Calculated properties

crystal & symmetry & system & functional & result \\
\hline
Heusler MnPd$_{2}$Ge & Fm$\bar{3}$m & - & optPBE-vdW & lowest zone-centre optic mode frequency (negative when imaginary) 97.54 cm-1 \\
monoclinic Cs1 I2 & C2/m & +6.75% [010]/[100] shear strain & MACE-MPA-0+D3(BJ) (machine-learned potential) & lowest zone-centre optic mode frequency (negative when imaginary) 18.17 cm-1 \\
orthorhombic Ag1 Ge1 Rh1 S4 & Imma & - & DFT-PBEsol & lowest zone-centre optic mode frequency (negative when imaginary) 86.22 cm-1 \\
orthorhombic Ge2 Hf1 O8 Sn1 & Pmmm & - & PET-MAD-S 1.6 (machine-learned potential) & lowest zone-centre optic mode frequency (negative when imaginary) 90.60 cm-1; mean κ$_{lat}$ (T = 300 K) 22.69 W m⁻¹ K⁻¹; Tr(κ$_{L}$)/3 at 300 K with zero isotopic mass variance 23.23 W m⁻¹ K⁻¹ \\
tetragonal Cr1 Nb2 Zn1 & P4/mmm & - & PET-OMat-S (machine-learned potential) & lowest zone-centre optic mode frequency (negative when imaginary) 116.0 cm-1 \\
trigonal Hf3 S2 Se3 Te1 & P3m1 & (0001) plane strained biaxially by -2.4% & r2SCAN+D3(BJ) & lowest zone-centre optic mode frequency (negative when imaginary) 17.77 cm-1 \\
B2 CoAl & Pm$\bar{3}$m & +3.6% [110]/[001] shear strain & MEAM (force field) & lowest zone-centre optic mode frequency (negative when imaginary) 270.6 cm-1 \\
CuPdP & P4/nmm & - & DFT-PBEsol & lowest zone-centre optic mode frequency (negative when imaginary) 37.34 cm-1 \\